When the reaction Ni(Me-amd)2* → Ni(Me-amd)* + Me-amd* on Ni/Si-terminated NiSi(111) precovered with 1.3 Me-amd per nm² (1.54 nm² cell, Me-amd: N,N'-dimethylacetamidinate) is calculated with harmonic transition-state theory on RPBE//rev-vdW-DF2 (remark: the surface itself rearranges; may be too fast, as any rise to the separated fragments isn't counted), the log₁₀ of the forward rate constant kf (s⁻¹) at 200 °C is 13.0, the log₁₀ of the forward rate constant kf (s⁻¹) at 300 °C is 13.1, the log₁₀ of the forward rate constant kf (s⁻¹) at 400 °C is 13.1 and the common logarithm of the reaction probability per surface collision from the gas phase at 300 °C, layer blocking not included is -1.0.
We ran r2SCAN+rVV10 on the short-circuited W(110)/Pca2_1-Hf0.5Zr0.5O2(001)/W(110) heterostructure (8 ML (cation planes), ordered, bcc W strained in-plane to the film, sharp interfaces, single domain, cubic-fluorite reference for P, top-interface terminal cations all swapped for Nb with 1/2 extra O each, P away from the top interface) (remark: not checked against measurements) and found that its top-interface CBO shift from the stoichiometric-interface value is 0.14 eV.
When the reaction O-SiH2(NEt2)* + O3 → O-SiH(NEt2)(OOOH)* (oxidant's insertion; following O-H* + SiH2(NEt2)2 → O-SiH2(NEt2)* + HNEt2; the grafted Si is bonded to one O of the surface) on α-cristobalite SiO2(101) with single silanols (one OH per surface Si) at 4.9 per nm² (1.63 nm² surface cell) is calculated with transition-state theory on r2SCAN+rVV10 (remark: not checked against measurements; a lower path may exist; one determinant describes ozone poorly), the log10(k/s⁻¹) from the adsorbed state at 300 °C is 10.1 and the log10(k/s⁻¹) from the adsorbed state at 400 °C is 10.6.
We ran HSE06 on Mg on Al's site in α-Al2O3 (space group R-3c) (charge +1, spin 1, about C1 symmetry, nucleus: O with 4 Al at 1.88 to 2.04 Å, 7.21 Å from the atom with the most spin) and found that its atomic p spin population ρp (PAW sphere) is 0.159 electrons.
We ran TASK on r2SCAN geometries on selenium-doped In2O3 (Ia-3) containing 9.5×10²⁰ cm⁻³ of substitutional Se_In (3.12% of that sublattice) (charge-neutral periodic doping, site bonded to 6 oxygen atoms, cell fixed to the undoped r2SCAN lattice, dopant site symmetry 1, no spin-orbit interaction) (remark: not checked against measurements; another form is close in energy, and other methods may prefer it) and found that its energy shift of the top of the valence band on doping, with the cores of the host atoms lined up is -0.017 eV, its spectral weight retained by the valence band edge is 85 %, its Se character of the VBM is 0.1 %, its change in CBM energy due to doping, with the host atom cores as reference is 0.076 eV, its CBM spectral weight is 87 % and its Se contribution to the conduction band minimum is 2.3 %.
When the post-reaction complex of the ligand exchange WH2F4 + BH3 → WH3F3 + BH2F in the gas phase (in the singlet electronic state) is calculated with PBE0-D3(BJ)//ωB97X-D3(BJ) (remark: not checked against measurements), the ΔH_298 with respect to the isolated reactants is -136.4 kJ mol⁻¹.
We ran RPBE on r2SCAN geometries on amorphous Ta75Si25 with one Ta atom replaced by Y (unweighted average over sites) (remark: not checked against measurements; a learned potential made the glass; only 1 site gave a value; sites were chosen for an easy hop of the host's atom) and found that its attractive interaction energy with a neighbouring Ta vacancy (negative if repulsive) is 0.93 eV, its energy barrier for hopping into an adjacent Ta vacancy is 0.36 eV and its ΔQ relative to Ta self-diffusion (ΔEm − Eb, vacancy mechanism, Eb > 0 for attraction) is -1.35 eV.
We ran r2SCAN on HSE06 geometries on O on N's site next to Zn on Al's site in wurtzite AlN (space group P63mc) (charge +1, spin 1/2, about Cs symmetry, nucleus: O with 3 Al at 1.88 to 1.91 Å and 1 Zn at 2.15 Å, part of the defect, 3.34 Å from the atom with the most spin) (remark: in a test radical the isotropic part was over 25% off the all-electron value) and found that its Fermi contact hyperfine coupling a_iso of ¹⁷O is 2.19 MHz and its anisotropic ¹⁷O hyperfine coupling constant b (A∥ = a + 2b) is -0.65 MHz.
We ran LAK on r2SCAN geometries on an O atom (bonded to 4 In; 3.95 Å from the defect) at an O vacancy holding two H (charge +2; as one H on metal and a hydroxyl; the missing O was bonded to 3 In; nearest metals In at 1.9 Å, In at 2.2 Å, In at 2.7 Å, In at 3.1 Å and In at 3.3 Å) in non-crystalline In-Zn oxide of metal composition In:Zn = 5:1 (remark: such values missed their lab check; a learned potential made the glass) and found that its C_Q (e²qQ/h) of ¹⁷O is 0.92 MHz.
When the Ni_Al defect in rhombohedral perovskite lanthanum aluminate (charge-state-specific ground-state geometry) is calculated with DD-r2SCAN (remark: rough, as the host's stress is far from linear; the supercell may bias an open shell's anisotropy; not checked against measurements), the strain derivative of the formation energy in charge state 0 under tensile biaxial strain in the (001) plane is -47 meV/%, the strain derivative of the defect formation energy for uniaxial stress along [100] (tensile strain positive), charge state 0, minimum over defect orientations is -26 meV/% and the strain derivative of the defect formation energy for uniaxial stress along [100] (tensile strain positive), charge state 0, maximum over defect orientations is 5 meV/%.
We ran r2SCAN molecular dynamics on one impact of a neutral 25 eV Cl atom on F- and NH-containing amorphous Si3N4 after atomic rearrangement (normal-incidence trajectory, lateral offset 1.77 Å from H (0.7 Å above top) and 1.30 Å from N (at top), T = 0 K, depths from the top host atom (positive into the slab)) (remark: one trajectory, not a mean; a learned potential made the glass) and found that its nearest-neighbor distance of the projectile at t = 46.8 fs is 2.30 Å, its nearest-neighbor distance of the projectile at t = 96.7 fs is 2.09 Å, its nearest-neighbor distance of the projectile at t = 170 fs is 2.24 Å, its nearest-neighbor distance of the projectile at t = 250.4 fs is 2.74 Å and its nearest-neighbor distance of the projectile at t = 331.2 fs is 2.69 Å.
We ran PBE0-D3(BJ)//ωB97X-D3(BJ) on the gas-phase formation of GeCl2(OCH3)2 and HCl from GeCl3OCH3 and CH3OH by protonolysis and found that its molar reaction enthalpy ΔrH at T = 298 K is 23.6 kJ mol⁻¹.